rhombohedral gallium oxide (01-12) deposited on rhombohedral alumina(01-12), fit 2
functional: r²SCAN+rVV10
remark: this method missed its lab check
valence offset (film less substrate): 0.28 eV
conduction offset (film less substrate): -3.38 eV
observed: the interface of Al2O3 with Ga2O3: conduction band offset 1.9 eV (Al2O3's edge is the higher, single crystal, gamma-Al2O3 by PLD, XPS Kraut method); the interface of Ga2O3 with Al2O3: valence band offset 0.07 eV (Ga2O3's edge is the higher, film, Al2O3 by ALD, type I, error 0.20 eV, XPS)

PtAl(100)/calcium oxide (100) interface
functional: r²SCAN+rVV10
remark: this method failed a lab check: work of separation
work of separation: 1.61 J/m²

AlInAs2(100) [zincblende (110)] deposited on indium phosphide (110)
functional: r²SCAN+rVV10 with dielectric-dependent hybrid r²SCAN band edges
remark: not checked against measurements
valence offset (film less substrate): 0.22 eV
conduction offset (film less substrate): 0.28 eV

niobium dihydride on a boron phosphide (110) substrate
functional: r2SCAN meta-GGA
interface energy: 1.16 J/m²

stack of two NbOsSe4 monolayers
functional: r²SCAN+rVV10
remark: this method failed a lab check: work of separation
work of separation: 0.363 J/m²

lead on an indium phosphide (110) substrate
functional: r2SCAN meta-GGA
interface energy: 0.63 J/m²

yttrium(0001) bonded to sodium chloride (110) (rock salt structure)
functional: r²SCAN+rVV10
remark: this method failed a lab check: a work of adhesion's change between two substrates
work of separation: 0.73 J/m²
work of adhesion (at most twice the metal's surface energy): 0.73 J/m²
contact angle: 113 degrees

dimolybdenum carbide (010)/TbMg(111) interface
functional: r²SCAN+rVV10
work of separation: 4.00 J/m²
shortest distance across: 2.20 Å
contact potential: 1.44 eV

Fm-3m Al(110) on I-42d AgAlS2(101)
functional: r²SCAN+rVV10 with HSE06 band edges
remark: this method failed a lab check: a barrier's change between two metals on one substrate
electron barrier: 1.43 eV
hole barrier: 1.76 eV

P63/mmc Er(10-11) on C2/c Y2GeO5(10-1)
functional: r²SCAN+rVV10 with HSE06 band edges
remark: this method failed a lab check: a barrier's change between two metals on one substrate; 4f levels left out
electron barrier: 0.90 eV
hole barrier: 4.96 eV

magnesium fluoride (110) deposited on ruthenium ditelluride (110)
functional: r²SCAN+rVV10 with HSE06 band edges
valence offset (film less substrate): -5.85 eV
conduction offset (film less substrate): 3.08 eV

amorphous B0.9Y0.1O0.91N0.39 in contact with gallium nitride
functional: r²SCAN with hybrid band edges
remark: a learned potential made the glass; this method failed a lab check: barrier for electrons
electron barrier: 3.608 eV

Re2P on an InAlAs2(001) substrate
functional: r²SCAN with HSE06 band edges
remark: this method failed its lab check
electron barrier: 0.24 eV
hole barrier: 1.12 eV

P63/mcm Hf5Al3N(10-10) on Pna21 CdP2(100)
functional: r²SCAN+rVV10 with HSE06 band edges
remark: this method failed a lab check: a barrier's change between two metals on one substrate
electron barrier: 0.92 eV
hole barrier: 1.20 eV

Ga0.125In0.875As/In0.8125Al0.1875As0.75P0.25 interface, coherently strained to (001)-oriented InP
functional: HSE06 + spin-orbit coupling
electron barrier from the first layer into the second: 0.362 eV
hole barrier from the first layer into the second: 0.255 eV
computed first layer's gap: 0.369 eV
computed second layer's gap: 0.986 eV

pentatitanium trisilicide on a silicon(110) substrate, with Be segregated at the interface
functional: r2SCAN meta-GGA
interface energy: 0.74 J/m²